Ag2HgSnSe2S2 [Fmm2] was studied in r2SCAN+rVV10, where its average Bader volume per Ag atom equals 22.8 Å^3, its average Bader volume per Hg atom equals 26.1 Å^3, its average Bader volume per Sn atom equals 20.3 Å^3, its average Bader volume per Se atom equals 30.9 Å^3 and its average Bader volume per S atom equals 26.8 Å^3.
Within r2SCAN, SrCu3Sn2 [C2/m] is found to have an average Bader volume per Sr atom of 20.9 Å^3, an average Bader volume per Cu atom of 15.8 Å^3 and an average Bader volume per Sn atom of 28.8 Å^3.